1. gas-phase reaction AgCl(C2Me2) → AgCl + butyne, C2Me2: 2-butyne, butyne: 2-butyne: a collision-limit estimate on ωB97M(2)//PBE0-D3(BJ) (remark: not checked against measurements) log10(k∞,max/s⁻¹) at 200 °C 3.8, log10(k∞,max/s⁻¹) at 300 °C 6.1, log10(k∞,max/s⁻¹) at 400 °C 7.7